{"formula": "AsBr₂Pb₄Sb", "sg": "I-4m2, No. 119", "case": "(001) biaxial strain, ε = +1.5%", "xc": "HSE06 hybrid DFT", "remark": "doubtful: the gap is so narrow that the bands may be crossed or inverted", "calculated minimum direct band gap [eV]": 0.259}
{"formula": "AlCo₂PTa₂", "sg": "I-42d, No. 122", "xc": "GGA-PBEsol", "volume per atom [Å³/atom]": 14.7}